alpha-Al$_2$O$_3$, Ir$_{Al}$, charge -2, spin 1, about C3 symmetry, nucleus: O with 4 Al at 1.80 to 2.08 Å, 4.25 Å from the atom with the most spin, mean of 3 alike | r²SCAN on HSE06 geometries (remark: this charge is never the stable one) | ¹⁷O nuclear quadrupole coupling e²Qq/h: -2.15 MHz | atomic spin population (Voronoi partitioning): 0.003 electrons
monoclinic HfO2 (P21/c), Ti on Hf's site next to Y on Hf's site, charge 0, spin 1/2, about C1 symmetry, nucleus: O with 3 Hf at 2.04 to 2.15 Å, 2.69 Å from the atom with the most spin | r²SCAN on HSE06 geometries (remark: a lower, rearranged state exists) | ¹⁷O nuclear quadrupole coupling e²Qq/h: -0.43 MHz | atomic spin population (Voronoi partitioning): 0.043 electrons
cubic Y$_2$O$_3$ (Ia$\bar{3}$), N$_{O}$-H$_{i}$, charge +1, spin 1/2, about C1 symmetry, nucleus: O with 4 Y at 2.25 to 2.34 Å, 3.02 Å from the atom with the most spin | r²SCAN on HSE06 geometries (remark: this charge is never the stable one) | ¹⁷O nuclear quadrupole coupling e²Qq/h: -1.19 MHz | atomic spin population (Voronoi partitioning): 0.018 electrons
HfZrO$_4$ (Pc), La$_{Hf}$-Sc$_{Hf}$, polar orthorhombic phase, Hf and Zr in alternate (001) planes, charge -1, spin 1/2, about C1 symmetry, nucleus: O with 1 O at 2.08 Å, 2 Zr at 2.17 to 2.29 Å, 1 Hf at 2.20 Å and 1 Sc at 2.31 Å, 2.08 Å from the atom with the most spin | r²SCAN on HSE06 geometries (remark: this charge is never the stable one) | ¹⁷O nuclear quadrupole coupling e²Qq/h: -6.15 MHz | atomic spin population (Voronoi partitioning): 0.390 electrons
rutile GeO$_2$, Si$_{Ge}$-V$_{Ge}$, charge -3, spin 1/2, about C1 symmetry, nucleus: O with 1 Si at 1.80 Å and 1 Ge at 1.93 Å, with the most spin | DD-PBE0 on HSE06 geometries (remark: the sign means little, as η is near 1) | ¹⁷O nuclear quadrupole coupling e²Qq/h: -13.0 MHz
monoclinic ZrO$_2$ (P2$_1$/c), Au$_{Zr}$, charge 0, spin 1/2, about C1 symmetry, nucleus: O with 3 Zr at 2.08 to 2.18 Å and 1 O at 2.38 Å, 2.38 Å from the atom with the most spin | r²SCAN on HSE06 geometries (remark: this charge is never the stable one) | ¹⁷O nuclear quadrupole coupling e²Qq/h: -2.76 MHz | atomic spin population (Voronoi partitioning): 0.194 electrons
cubic MgO (Fm$\bar{3}$m), Ga$_{Mg}$-Ga$_{Mg}$, charge -1, spin 1/2, about C2h symmetry, nucleus: O with 5 Mg at 2.01 to 2.15 Å and 1 Ga at 2.23 Å, 2.23 Å from the atom with the most spin, mean of 4 alike | r²SCAN on HSE06 geometries (remark: this charge is never the stable one) | ¹⁷O nuclear quadrupole coupling e²Qq/h: -0.49 MHz | atomic spin population (Voronoi partitioning): 0.047 electrons